DFT results

- formation of 2 H* from H2* on Rh(211) carrying 2.2 EtCp groups/nm², in-plane cell area 1.78 nm²: r²SCAN+rVV10//rev-vdW-DF2 (remark: the same calculation in rev-vdW-DF2 missed its lab check on clean surfaces' barriers; it may split as it lands; the layer rearranges into a higher form than its reference, and a lower one may exist; the search may have missed a lower arrangement of the layer; the slab's lower magnetic state isn't used; the top lies below the separated reactants or products) ETS − EIS, with the adsorbed reactant as initial state -0.08 eV
- CoCp(CO)2 adsorbed on bare GaN(10-10), molecular adsorbate, areal density 1.01 nm⁻²: r²SCAN+rVV10 adsorption-induced deformation energy of the surface 1.34 eV, adsorbate contribution to the deformation energy 1.73 eV, ΔE_int of the deformed adsorbate and slab -5.91 eV, non-local van der Waals contribution to the adsorption energy -0.61 eV
- HfO2(-111) (monoclinic), bare slab with 0.8 HF per nm² added, recoil ejection of F from the surface, fluorine at a depth of 0.81 Å from the slab's highest atom, attached through 2 F–Hf bonds, recoiling perpendicularly outward, 0 K, 1.31 nm² cell: RPBE on r²SCAN geometries (remark: not checked against measurements) unrelaxed removal energy of neutral F (all atoms fixed) 7.00 eV
- a single Fe adatom at a close-packed step of Mo(110): transition-state theory on PBEsol with r²SCAN+rVV10's prefactor (remark: the same calculation in r2SCAN+rVV10 missed its lab check on barriers) on-terrace surface-diffusion hopping rate per path at 25 °C 9900 s⁻¹, on-terrace surface-diffusion hopping rate per path at 100 °C 450000 s⁻¹, on-terrace surface-diffusion hopping rate per path at 250 °C 3.5e+07 s⁻¹, on-terrace surface-diffusion hopping rate per path at 400 °C 3.9e+08 s⁻¹
- β-Si3N4 in P63/m, B on Si's site next to Si on N's site, charge +1, spin 1/2, on the N site with 3 Si at a mean 1.73 Å, about C1 symmetry, nucleus: N with 1 B at 1.55 Å and 2 Si at 1.74 to 1.75 Å, 2.54 Å from the atom with the most spin: DD-PBE0 on HSE06 geometries ¹⁴N Fermi contact hyperfine constant 21.9 MHz, ¹⁴N anisotropic hyperfine constant b (A∥ = a + 2b) 6.32 MHz, ¹⁴N nuclear quadrupole coupling constant -2.00 MHz, Voronoi spin population of the atom 0.120 electrons
- rutile (TiO2), Ti-site Ir, charge +1, spin 1, about D2h symmetry, nucleus: O with 3 Ti at 1.94 to 1.97 Å, 4.08 Å from the atom with the most spin, mean of 8 alike: r²SCAN on HSE06 geometries (remark: in a test radical the isotropic part was over 25% off the all-electron value) ¹⁷O A_iso -0.57 MHz, anisotropic part b of the ¹⁷O hyperfine interaction (A∥ = a_iso + 2b) -0.50 MHz
- MgO in Fm-3m, Re on Mg's site, in its lowest form at each charge: HSE06 (remark: not checked against measurements) (2+/+) thermodynamic transition level above the valence band edge 3.63 eV, d(ET − EV)/dp, +2/+1 level -15 meV/GPa, d(EC − ET)/dp, +2/+1 level 80 meV/GPa
- α-cristobalite SiO2(101) surface with 4.9 single silanol groups/nm², reaction O-SiH2(NHtBu)* + N2O → O-SiH(NHtBu)(OH)* + N2 (oxidant's insertion; following O-H* + SiH2(NHtBu)2 → O-SiH2(NHtBu)* + tBuNH2; the grafted Si is bonded to one O of the surface), in-plane supercell area of 1.63 nm²: r²SCAN+rVV10 length of the newly formed Si–O bond in the product 1.64 angstrom, length of the newly formed H–O bond in the product 0.98 angstrom